Simulation summary

Q: What does a calculation of effective masses (r2SCAN on HSE06's structure, without spin-orbit coupling) give for triclinic P3Ru (space group P-1)?
A: The distance from the electrons' edge to the other spin's is 0.00 eV, the electrons' distance to the next band at their edge is 0.51 eV, the holes' least distance to the next band, among the states near their edge is 0.18 eV, the hole mass in the lightest direction is 0.75 mₑ, the hole mass in the heaviest direction is 5.74 mₑ and the distance from the holes' edge to the other spin's is 0.00 eV.

Task: estimate the a calculation of effective masses (r2SCAN on HSE06's structure, without spin-orbit coupling) result for rhombohedral BaO8P2Sr2 (space group R-3m).
Answer: distance from the electrons' edge to the other spin's 0.00 eV, electrons' distance to the next band at their edge 0.43 eV, holes' least distance to the next band, among the states near their edge 0.00 eV, hole mass in the lightest direction 2.89 mₑ, hole mass in the heaviest direction 6.26 mₑ and distance from the holes' edge to the other spin's 0.00 eV

Task: estimate the a calculation of effective masses (r2SCAN on HSE06's structure, without spin-orbit coupling) result for As4O6 (space group Fd-3m).
Answer: distance from the electrons' edge to the other spin's 0.00 eV, electrons' distance to the next band at their edge 0.00 eV, holes' least distance to the next band, among the states near their edge 0.00 eV, hole mass in the lightest direction 14.46 mₑ, hole mass in the heaviest direction 14.46 mₑ and distance from the holes' edge to the other spin's 0.00 eV

Q: What does a calculation of effective masses (r2SCAN on HSE06's structure, without spin-orbit coupling) give for zinc-blende GaSb?
A: The distance from the electrons' edge to the other spin's is 0.00 eV, the electrons' distance to the next band at their edge is 2.60 eV, the holes' least distance to the next band, among the states near their edge is 0.00 eV, the hole mass in the lightest direction is 0.28 mₑ, the hole mass in the heaviest direction is 0.28 mₑ and the distance from the holes' edge to the other spin's is 0.00 eV.
When GaSb (F-43m) is measured, the hole mass is 0.4 m_e (cubic).

Task: estimate the a calculation of effective masses (r2SCAN on HSE06+D3's structure, without spin-orbit coupling) result for monoclinic Ga2Se5 (space group C2/c).
Answer: distance from the electrons' edge to the other spin's 0.00 eV, electrons' distance to the next band at their edge 0.08 eV, holes' least distance to the next band, among the states near their edge 0.00 eV, hole mass in the lightest direction 0.62 mₑ, distance from the holes' edge to the other spin's 0.00 eV and holes' distance to the next band at their edge 0.00 eV

Q: What does a calculation of effective masses (r2SCAN on HSE06's structure, without spin-orbit coupling) give for rhombohedral CSY2 (space group R-3m)?
A: The distance from the electrons' edge to the other spin's is 0.00 eV, the electrons' distance to the next band at their edge is 4.24 eV, the holes' least distance to the next band, among the states near their edge is 0.00 eV, the hole mass in the lightest direction is 0.48 mₑ, the hole mass in the heaviest direction is 0.51 mₑ and the distance from the holes' edge to the other spin's is 0.00 eV.

Q: What does a calculation of effective masses (r2SCAN on HSE06's structure, without spin-orbit coupling) give for triclinic O24Sb14W (space group P1)?
A: The distance from the electrons' edge to the other spin's is 0.00 eV, the electrons' distance to the next band at their edge is 0.30 eV, the holes' least distance to the next band, among the states near their edge is 0.04 eV, the hole mass in the lightest direction is 16.99 mₑ, the distance from the holes' edge to the other spin's is 0.00 eV and the holes' distance to the next band at their edge is 0.12 eV.

Q: What does a calculation of effective masses (r2SCAN on HSE06's structure, without spin-orbit coupling) give for tetragonal NbO4Si (space group I41/amd)?
A: The distance from the electrons' edge to the other spin's is 0.00 eV, the electrons' distance to the next band at their edge is 0.00 eV, the hole mass in the lightest direction is 1.31 mₑ, the hole mass in the heaviest direction is 3.47 mₑ and the distance from the holes' edge to the other spin's is 0.00 eV.

Q: What does a calculation of effective masses (r2SCAN on HSE06's structure, without spin-orbit coupling) give for monoclinic O2P2S6Sr3 (space group C2/m)?
A: The distance from the electrons' edge to the other spin's is 0.00 eV, the electrons' distance to the next band at their edge is 1.20 eV, the holes' least distance to the next band, among the states near their edge is 0.77 eV, the hole mass in the lightest direction is 0.62 mₑ, the hole mass in the heaviest direction is 9.98 mₑ and the distance from the holes' edge to the other spin's is 0.00 eV.

Task: estimate the a calculation of effective masses (r2SCAN on HSE06's structure, without spin-orbit coupling) result for monoclinic Cl9K2Nb3 (space group C2/m).
Answer: distance from the electrons' edge to the other spin's 0.00 eV, electrons' distance to the next band at their edge 0.04 eV, holes' least distance to the next band, among the states near their edge 0.87 eV, hole mass in the lightest direction 10.00 mₑ, hole mass in the heaviest direction 20.17 mₑ and distance from the holes' edge to the other spin's 0.00 eV

Task: estimate the a calculation of effective masses (r2SCAN on HSE06's structure, without spin-orbit coupling) result for monoclinic BiO4Sc (space group P2/c).
Answer: distance from the electrons' edge to the other spin's 0.00 eV, electrons' distance to the next band at their edge 1.63 eV, holes' least distance to the next band, among the states near their edge 0.00 eV, hole mass in the lightest direction 2.08 mₑ, hole mass in the heaviest direction 4.65 mₑ and distance from the holes' edge to the other spin's 0.00 eV

Task: estimate the a calculation of effective masses (r2SCAN on HSE06's structure, without spin-orbit coupling) result for orthorhombic I2In (space group Pnna).
Answer: distance from the electrons' edge to the other spin's 0.00 eV, electrons' distance to the next band at their edge 0.10 eV, holes' least distance to the next band, among the states near their edge 0.00 eV, hole mass in the lightest direction 3.93 mₑ, hole mass in the heaviest direction 7.30 mₑ and distance from the holes' edge to the other spin's 0.00 eV

Task: estimate the a calculation of effective masses (r2SCAN on HSE06's structure, without spin-orbit coupling) result for orthorhombic HfO4Sn (space group Cmmm).
Answer: distance from the electrons' edge to the other spin's 0.00 eV, electrons' distance to the next band at their edge 2.02 eV, holes' least distance to the next band, among the states near their edge 0.52 eV, hole mass in the lightest direction 1.71 mₑ, hole mass in the heaviest direction 2.11 mₑ and distance from the holes' edge to the other spin's 0.00 eV

Q: What does a calculation of effective masses (r2SCAN on HSE06's structure, without spin-orbit coupling) give for monoclinic CN3O2Rb (space group Pm)?
A: The distance from the electrons' edge to the other spin's is 0.00 eV, the electrons' distance to the next band at their edge is 2.79 eV, the holes' least distance to the next band, among the states near their edge is 0.17 eV, the hole mass in the lightest direction is 3.14 mₑ, the distance from the holes' edge to the other spin's is 0.00 eV and the holes' distance to the next band at their edge is 0.35 eV.

Q: What does a calculation of effective masses (r2SCAN on HSE06's structure, without spin-orbit coupling) give for Mg3WO6 (space group P21/c)?
A: The distance from the electrons' edge to the other spin's is 0.00 eV, the electrons' distance to the next band at their edge is 0.33 eV, the holes' least distance to the next band, among the states near their edge is 0.04 eV, the hole mass in the lightest direction is 3.12 mₑ, the hole mass in the heaviest direction is 4.16 mₑ and the distance from the holes' edge to the other spin's is 0.00 eV.

Q: What does a calculation of effective masses (r2SCAN on HSE06's structure, without spin-orbit coupling) give for Ge-I?
A: The distance from the electrons' edge to the other spin's is 0.00 eV, the electrons' distance to the next band at their edge is 2.40 eV, the holes' least distance to the next band, among the states near their edge is 0.00 eV, the hole mass in the lightest direction is 0.22 mₑ, the hole mass in the heaviest direction is 0.22 mₑ and the distance from the holes' edge to the other spin's is 0.00 eV.
Experiment gives it a hole mass of 0.36 m_e (single overall value).

Task: estimate the a calculation of effective masses (r2SCAN on HSE06+D3's structure, without spin-orbit coupling) result for monoclinic In2Te5 (space group C2/c).
Answer: distance from the electrons' edge to the other spin's 0.00 eV, electrons' distance to the next band at their edge 0.06 eV, holes' least distance to the next band, among the states near their edge 0.00 eV, hole mass in the lightest direction 0.31 mₑ, hole mass in the heaviest direction 1.74 mₑ and distance from the holes' edge to the other spin's 0.00 eV

Q: What does a calculation of effective masses (r2SCAN on HSE06's structure, without spin-orbit coupling) give for rhombohedral BaBrNSr (space group R-3m)?
A: The distance from the electrons' edge to the other spin's is 0.00 eV, the electrons' distance to the next band at their edge is 0.52 eV, the holes' least distance to the next band, among the states near their edge is 0.00 eV, the hole mass in the lightest direction is 4.46 mₑ, the distance from the holes' edge to the other spin's is 0.00 eV and the holes' distance to the next band at their edge is 0.10 eV.

Task: estimate the a calculation of effective masses (r2SCAN on HSE06's structure, without spin-orbit coupling) result for chromatite (CaCrO4).
Answer: distance from the electrons' edge to the other spin's 0.00 eV, electrons' distance to the next band at their edge 0.40 eV, holes' least distance to the next band, among the states near their edge 0.06 eV, hole mass in the lightest direction 4.09 mₑ, hole mass in the heaviest direction 10.29 mₑ and distance from the holes' edge to the other spin's 0.00 eV

Task: estimate the a calculation of effective masses (r2SCAN on HSE06's structure, without spin-orbit coupling) result for N-Nb2O5.
Answer: distance from the electrons' edge to the other spin's 0.00 eV, electrons' distance to the next band at their edge 0.41 eV, holes' least distance to the next band, among the states near their edge 0.01 eV, hole mass in the lightest direction 3.84 mₑ, distance from the holes' edge to the other spin's 0.00 eV and holes' distance to the next band at their edge 0.01 eV

Q: What does a calculation of effective masses (r2SCAN on HSE06's structure, without spin-orbit coupling) give for rhombohedral AlGaSb2 (space group R3m)?
A: The distance from the electrons' edge to the other spin's is 0.00 eV, the electrons' distance to the next band at their edge is 1.12 eV, the holes' least distance to the next band, among the states near their edge is 0.00 eV, the hole mass in the lightest direction is 0.31 mₑ, the hole mass in the heaviest direction is 0.39 mₑ and the distance from the holes' edge to the other spin's is 0.00 eV.

Q: What does a calculation of effective masses (r2SCAN on HSE06's structure, without spin-orbit coupling) give for ZrTaO4 (space group C2/m)?
A: The distance from the electrons' edge to the other spin's is 0.00 eV, the electrons' distance to the next band at their edge is 0.05 eV, the hole mass in the lightest direction is 0.81 mₑ and the distance from the holes' edge to the other spin's is 0.00 eV.

Task: estimate the a calculation of effective masses (r2SCAN on HSE06's structure, without spin-orbit coupling) result for CdZn3Te4 (space group P-43m).
Answer: distance from the electrons' edge to the other spin's 0.00 eV, electrons' distance to the next band at their edge 1.07 eV, holes' least distance to the next band, among the states near their edge 0.00 eV, hole mass in the lightest direction 0.57 mₑ, hole mass in the heaviest direction 0.57 mₑ and distance from the holes' edge to the other spin's 0.00 eV

Q: What does a calculation of effective masses (r2SCAN on HSE06's structure, without spin-orbit coupling) give for orthorhombic O8SnTi3 (space group Immm)?
A: The distance from the electrons' edge to the other spin's is 0.00 eV, the electrons' distance to the next band at their edge is 0.57 eV, the holes' least distance to the next band, among the states near their edge is 0.51 eV, the hole mass in the lightest direction is 1.62 mₑ, the hole mass in the heaviest direction is 2.66 mₑ and the distance from the holes' edge to the other spin's is 0.00 eV.